Computed values

When rhombohedral Cs<sub>3</sub>BS<sub>3</sub> (R-3c, rhombohedral) is calculated with DFT (r2SCAN), the total magnetic moment per atom is 0.0 μ_B/atom.

We ran DFT (r2SCAN) on rhombohedral TaVC<sub>2</sub> (R-3m, rhombohedral) and found that its formation energy is -0.6 eV atom⁻¹.